DFT results

Task: estimate the rev-vdW-DF2 result for Hf(NH2)Br2* dissociation into HfBr2* and NH2* on the Hf/N-terminated HfN(100) surface.
Answer: Hf-N distance in the transition state (breaking bond) 3.16 Å, magnitude of the transition state's imaginary frequency (rigid slab) 201 cm-1, net Bader charge on the adsorbate in the transition state -0.83 e and zero-point correction to the forward barrier -0.03 eV